{"compound": "Ag at the Σ19 (331)[1-10] symmetric tilt grain boundary in fcc Cu", "system": "one solute atom per 1.11 nm²", "method": "r2SCAN", "remark": "not checked against measurements", "ΔE_seg,FS from substitutional bulk Cu, minimum-energy site on either fracture surface, negative if bound [eV]": -0.76}
{"compound": "adsorbed CH₃C(C)CH₃ on Si-terminated TaSi₂(101̄2)", "method": "rev-vdW-DF2", "remark": "this method missed its lab check", "ΔEf [CH₄(g)/H₂(g) reference] [eV]": 2.88}
{"compound": "Nb2C", "space_group": "Pnma", "system": "r2SCAN structure, axes b < c < a", "method": "LAK + Boltzmann transport with a constant mean free path", "remark": "the same calculation in r2SCAN missed its lab check", "apparent carrier density 1/(e·abs(⟨RH⟩)) at 295 K [×10²² cm⁻³]": 0.439, "μ_Hall/ℓ (T = 295 K, MFP ℓ in nm) [cm²/Vs]": 3.82}
{"compound": "gas-phase ligand-exchange reaction Ta(CH₃)₃Cl₂ + AlH₃ → TaH(CH₃)₂Cl₂ + AlH₂(CH₃)", "method": "r2SCAN-D4//ωB97X-D3(BJ)", "remark": "not checked against measurements", "H(products) − H(reactants) at 298 K [kJ/mol]": -8.3}
{"compound": "Al(N(CH₃)₂)Br₂ adspecies on the Al-terminated (110) surface of Al₃Ti", "method": "rev-vdW-DF2", "remark": "this method missed its lab check on binding energies", "G_ads (harmonic), 10 Pa, 200 °C [eV]": -1.12, "G_ads (harmonic), 10 Pa, 300 °C [eV]": -0.83, "G_ads (harmonic), 10 Pa, 400 °C [eV]": -0.54}
{"compound": "the gas-phase oxidative addition Pt(CH3)2(CO) + Si2H6 → Pt(SiH3)2(CH3)2(CO)", "method": "PBE0-D3(BJ)//ωB97X-D3(BJ)", "remark": "the same calculation in ωB97M-V missed its lab check on activation energies", "ΔH‡(298 K) relative to separated reactants on the singlet surface [kJ/mol]": -57.7}
{"compound": "Te at the Σ9 (221)[1-10] symmetric tilt grain boundary in fcc Ag", "system": "one solute atom per 0.76 nm²", "method": "PBEsol", "remark": "the same calculation in r2SCAN missed its lab check", "segregation energy at the most stable site, relative to a substitutional site in bulk Ag (negative = favorable segregation) [eV]": -0.34}
{"compound": "amorphous InGaZnO4 (cooled at 270 K/ps)", "system": "O atom (bonded to 1 In and 3 Zn; 3.08 Å from the defect) at interstitial H (charge -1; as H on metal; nearest metals Ga at 1.6 Å, Zn at 3.0 Å, In at 3.0 Å, Zn at 3.1 Å and Ga at 3.2 Å)", "method": "r2SCAN", "remark": "such values missed their lab check; a learned potential made the glass; usually not the lowest form at this charge; includes a lasting rearrangement of the glass", "¹⁷O quadrupole coupling C_Q (eQV_zz/h) [MHz]": 1.97, "asymmetry ηQ of the quadrupole coupling tensor": 0.78}
{"compound": "Ga-Zn-O in the amorphous phase (Ga:Zn at. ratio 1:5)", "system": "Ga atom (neighbours O at 1.82, 1.84, 1.88 and 1.93 Å; nearest metal Zn at 3.03 Å; 4.77 Å from the defect) at an O vacancy (charge +1; the missing O was bonded to 2 Ga and 1 Zn; nearest metals Ga at 1.8 Å, Ga at 2.0 Å, Zn at 2.6 Å, Zn at 3.0 Å and Zn at 3.4 Å)", "method": "LAK on r2SCAN geometries", "remark": "not checked against measurements; a learned potential made the glass; the isotropic part lacks core polarization; this form is never the stable one in HSE06", "isotropic component of the ⁶⁹Ga hyperfine coupling tensor [MHz]": 56.8, "smallest-magnitude ⁶⁹Ga A-tensor principal value [MHz]": 53.1, "intermediate-magnitude principal component of the gallium-69 hyperfine interaction [MHz]": 53.4, "⁶⁹Ga hyperfine principal value (largest in magnitude) [MHz]": 64.0}
{"compound": "gaseous AlMe2(NHtBu)", "system": "name: (tert-butylamido)dimethylaluminium", "method": "r2SCAN-D4//ωB97X-D3(BJ)", "remark": "this method's mean absolute error is over its lab check's limit", "vertical ionization energy [eV]": 8.29}
{"compound": "gas-phase reaction FeCpI(CO)2 → FeCp(CO)2 + I", "method": "a collision-limit estimate on CCSD(T)//PBE0-D3(BJ)", "remark": "not checked against measurements; a large T1 diagnostic", "upper-limit estimate of log10(k∞ / s⁻¹) at T = 200 °C": -6.8, "upper-limit estimate of log10(k∞ / s⁻¹) at T = 300 °C": -2.7, "upper-limit estimate of log10(k∞ / s⁻¹) at T = 400 °C": 0.3}
{"compound": "gas-phase dissociative ionization e⁻ + AlMe(OAc) → Al(OAc) + CH3⁺ + 2 e⁻", "method": "PBE0-D3(BJ)//ωB97X-D3(BJ)", "remark": "not checked against measurements", "thermochemical reaction threshold ΔE(0 K) [eV]": 11.96}
{"compound": "Sr-doped tetragonal (P42/nmc) ZrO₂ with Sr on 6.25% of cation sites and compensating vacancies on 3.12% of O sites", "system": "clamped to the polar phase's (111) plane at -2% biaxial strain, in its own lowest orientation, one quasi-random Zr30Sr2O62 cell", "method": "r2SCAN+rVV10", "remark": "not checked against measurements; the tetragonal cell is distorted, and is tetragonal only on average", "orientationally averaged ε∞": 4.96}
{"compound": "H_Se in free-standing monolayer 2H-MoSe₂", "method": "r2SCAN+rVV10", "most stable charge state for EF at midgap [e]": 0.00}
{"compound": "the reaction 4 MoOCl3(g) + 8 HCOOH(g) → Mo(s) + 3 MoCl4(g) + 8 CO2(g) + 4 H2(g) + 4 H2O(g)", "method": "ωB97M-V with measured sublimation enthalpies", "remark": "this method missed its lab check", "enthalpy of reaction at 298 K [eV]": -2.52}
{"compound": "clean (111) surface of Rh", "system": "reaction SiH3(NiPr2) → SiH3* + NiPr2* (dissociative adsorption), 0.99 nm² cell", "method": "RPBE//r2SCAN+rVV10", "remark": "not checked against measurements; crowded by its periodic images; its electronic state is in doubt; other bonds change too; r2SCAN+rVV10's magnetism here may be an artefact", "reaction energy ΔE, separated reactants → product [eV]": -0.89}